H-covered Si(001)-(2×1) with rebonded SB step edges, apart from the reacting sites, reaction Br* + H* → HBr(g) (recombinative desorption) at the two atoms of the upper terrace's last dimer (Si-Br and Ge-H), 4.73 nm² cell by rev-vdW-DF2//r²SCAN+rVV10 (remark: not checked against measurements) → energy of reaction to the separated products 2.40 eV
Langmuir–Hinshelwood step H2* + I* → HI* + H* on Si/Ti-terminated Ti5Si3(0001) by rev-vdW-DF2 (remark: not checked against measurements; the program warned about an electronic state) → ΔEr (each adsorbed species calculated separately) 1.14 eV
(2×1)-reconstructed Si(100) carrying one I on every dimer atom, etch step F(g) → F (on its neighbour Si), with none of the surface's bonds parted (the first reaction of F• near the Si-Si dimer bond of (*Si)2(*SiI)SiI), 1.18 nm² cell by RPBE//r²SCAN+rVV10 (remark: not checked against measurements; includes the strain of a crowded layer; its electronic state is in doubt) → product energy with respect to the separated reactants -2.55 eV
amorphous ZrO2, reaction Zr-O + HBr → Zr-Br + H-O of one molecule with one Zr-O bond, at one 2.05 Å bond picked as typical, with the attacked Zr bonded to 7 O, and the leaving O to 3 Zr at angles of 98° and 140° to the bond by rev-vdW-DF2 on r²SCAN+rVV10 geometries (remark: the same calculation in r2SCAN+rVV10 missed its lab check on reaction energies; a learned potential made the glass; other bonds change too; the search is unsure in glasses with a metal; the molecule falls apart with no barrier; the attacked bond doesn't fully break; includes a lasting rearrangement of the glass) → energy of reaction from the separated gas molecule and glass, negative when energetically favored 2.19 eV
reaction NiCp(NO)* → Ni(NO)* + (Cp)* on Al-terminated NiAl(100) by rev-vdW-DF2 (remark: this method puts whole depositions too far uphill; an adsorbate's ring lies on the surface, and has nearly left its metal) → ΔEr (each adsorbed species calculated separately) -0.33 eV
uncovered Ta(110) surface, reaction TiCl3* → TiCl2* + Cl* (further dissociation; following TiCl4 → TiCl3* + Cl*; the grafted Ti is bonded to four Ta of the surface), 1.23 nm² cell by r²SCAN+rVV10 (remark: not checked against measurements) → net energy change on reaction, ΔE -0.12 eV, ΔEr to the product at the lowest-energy site found -0.23 eV
CH3CH2I* dissociation to C2H5* and I* on the Ir(111) surface with 1.9 preadsorbed EtCp ligands per nm², 1.61 nm² cell by optB88-vdW//rev-vdW-DF2 (remark: not checked against measurements) → ΔEr (each adsorbed species calculated separately) -1.20 eV
SiO2 glass of ordinary density modelled by the bond-switching method, reaction Si-O + HCl → Si-Cl + H-O of one molecule with one Si-O bond, lowest found in a search over such bonds by r²SCAN on r²SCAN+rVV10 geometries (remark: the same calculation in r2SCAN+rVV10 missed its lab check on reaction energies; the glass is a bond-switching model) → energy of reaction from the separated gas molecule and glass, negative when energetically favored 0.04 eV
AlH(CH3)2* → Al(CH3)2* + H* on Cl-precovered, Al-terminated RuAl(100) (5.6 Cl/nm²), 1.07 nm² cell by rev-vdW-DF2 (remark: this method puts whole depositions too far uphill; the search may have missed a lower arrangement of the layer) → ΔEr (each adsorbed species calculated separately) -0.06 eV
reaction CN* → C* + N* on Al-terminated D023-ZrAl3(110) by r²SCAN+rVV10//rev-vdW-DF2 (remark: not checked against measurements) → ΔEr (each adsorbed species calculated separately) -0.56 eV
hydrogen transfer from cyclo[C(CH3)(SiH)CHCHCHCH]* to the Si-terminated ZrSi2(021) surface (axes c < a < b), giving cyclo[C(CH3)(Si)CHCHCHCH]* + H* by rev-vdW-DF2 (remark: not checked against measurements) → ΔEr (each adsorbed species calculated separately) -0.56 eV
surface reaction cyclo[CCH(O)CH2CH2CCHCHCH](a) → CHCHCCH(O)CH2CH2CCH(a) on the Rh(100) facet by rev-vdW-DF2 (remark: not checked against measurements) → ΔEr (each adsorbed species calculated separately) -0.51 eV